Computed values

When CsMg4SbAs2 [P4/mmm] is calculated with DFT-r2SCAN, the directionally averaged hole effective mass (harmonic mean) is 1.262 m_0.

We ran B1WC on SO2 [Aea2] (uniaxial [100] strain of +1.6%) and found that its calculated smallest valence-to-conduction band gap at the same k-point is 5.010 eV and its median photon energy of the optical transitions is 11.22 eV.

We ran TASK on PrSeCl [P4/nmm] and found that its calculated band gap E_g is 0.0 eV.

We ran DFT-PBEsol on Ba3SrNi4O8 [Imm2] (uniaxial [001] strain of -0.5%) (remark: doubtful) and found that its conduction-band effective mass is 1.83 m_0.

When Rh4Sb4SeS3 [R3] is calculated with DFT-r2SCAN, the conduction-band effective mass is 2.12 m_0.

When C2Cl4N3P [Cmcm] is calculated with HSE06+D3, the volume per atom is 21 Å³/atom.

We ran PBEsol+DMFT on YMn2PbSi [I4mm] (remark: not the ground state) and found that its calculated band gap E_g is 0.0 eV.

We ran PBEsol+DMFT on Hf6ZrTiN2 [P4/mmm] and found that its largest lasting magnetic moment of any d shell in the paramagnetic regime is 0.380 μB, its maximum instantaneous local moment of a d shell is 1.656 μB and its quasiparticle mass enhancement factor m*/m_b is 1.100.

We ran DFT-PBEsol on HfTi2Pt4Sb4 [C2] (remark: doubtful: it relaxed to a cell whose proportions differ from the given one's by over 8%) and found that its volume per atom is 21 Å³/atom.

When Hg3Zn2S5 [R3m] is calculated with DFT-r2SCAN, the calculated band gap E_g is 0.4 eV.

We ran DFT-PBEsol on rutile ZnF2 [P42/mnm] and found that its mass density is 4.928 g/cm³, its average nearest-neighbor distance is 2.028 Å, its unit-cell parameter a is 4.719 Å, its cell parameter along the c axis is 3.129 Å and its ⟨d_NN⟩ (Zn site, 6-fold coordination) is 2.036 Å. Experimentally, ZnF2 (P42/mnm) has a density of 4.95 g/cm³ (tetragonal) and a = 4.73, c = 3.146 Å (tetragonal).

When Co7Ir [I4/mmm] is calculated with MS0, the density of states within about 0.2 eV of the Fermi energy is 0.809 states/eV per atom, the spin polarisation in the vicinity of the Fermi level is -68.61 % and the highest spin magnetic moment among all atomic sites is 1.984 μB.

When C8H6Se2 [P2_1/c] (at a pressure of 6 GPa) is calculated with r2SCAN+D3(BJ), the frequency of the lowest Γ-point optical mode (negative values denote imaginary frequencies) is 59.17 cm-1.

When V2Pt3 [Cmcm] (same cell size and shape as V2Ni3) is calculated with DFT-HSE06, the density of states within about 0.2 eV of the Fermi energy is 0.524 states/eV per atom.

When CO2-III [Cmce] (uniaxial [100] strain of -2.4%) is calculated with HSE06+D3, the unit-cell parameter a is 5.448 Å, the unit-cell parameter b is 4.993 Å, the cell parameter along the c axis is 6.607 Å, the mass density is 1.627 g/cm³, the average nearest-neighbor distance is 1.162 Å and the minimum first-shell coordination distance d_min of C is 1.162 Å. In the lab, unstrained CO2 (dry ice, Pa-3) shows a density of 1560 kg/m³, or 1.56 g/cm³.

When WRe3P6Sb2 [Cm] is calculated with DFT-PBEsol, the volume per atom is 16 Å³/atom.